Calculated properties

cubic Ga₈As₇P (F4̄3m, no. 216), arsenic-on-gallium antisite (As(Ga)) / the study of a defect in DD-RSH-CAM (with r2SCAN's lattice and size correction) / donor level below the CBM (DD-RSH-CAM): 0.80 eV / min(ET − EV, EC − ET) for the deepest defect level in DD-RSH-CAM: 0.80 eV
ε-indium monoselenide (P6̄m2, no. 187), indium-on-selenium antisite (In(Se)) / the study of a defect in DD-RSH-CAM (with r2SCAN+rVV10's lattice and size correction) / donor level below the CBM (DD-RSH-CAM): 0.68 eV / defect acceptor level above the VBM (DD-RSH-CAM): 1.16 eV / min(ET − EV, EC − ET) for the deepest defect level in DD-RSH-CAM: 0.68 eV
Al2SiTe (I-42d), interstitial Co / the study of a defect in DD-RSH-CAM (with r2SCAN's lattice and size correction) / donor level below the CBM (DD-RSH-CAM): 0.03 eV / min(ET − EV, EC − ET) for the deepest defect level in DD-RSH-CAM: 0.69 eV
monoclinic HgCd₂Se₃ (Cc, no. 9), cadmium vacancy (V(Cd)) / the study of a defect in DD-RSH-CAM (with r2SCAN+rVV10's lattice and size correction) / donor level below the CBM (DD-RSH-CAM): 0.66 eV / defect acceptor level above the VBM (DD-RSH-CAM): 0.81 eV / min(ET − EV, EC − ET) for the deepest defect level in DD-RSH-CAM: 0.61 eV